LAK on r²SCAN geometries run on amorphous InGaZnO4 quenched at 270 K/ps, Ga atom (bonded to 4 O and 1 H; to 4 O without the defect; 2.15 Å from the defect) at interstitial H (charge -1; as H on metal; nearest metals Ga at 1.6 Å, Ga at 2.2 Å, In at 2.2 Å, Ga at 2.8 Å and Zn at 3.0 Å) (remark: such values missed their lab check; a learned potential made the glass; usually not the lowest form at this charge) finished: ⁷¹Ga quadrupolar coupling constant C_Q = -8.3 MHz